Simulation summary

We ran r²SCAN on rock-salt scandium monophosphide (Fm3̄m) and found that its mean density of states in a window of roughly ±0.2 eV centred on E_F is 0.104 states/eV per atom, its directionally averaged bare plasma frequency is 2.694 eV and its direction-averaged ρλ is 49.33 10⁻¹⁶ Ω m².
We ran RPBE on CuNiAl3 (P3m1) and found that its mean density of states in a window of roughly ±0.2 eV centred on E_F is 0.199 states/eV per atom.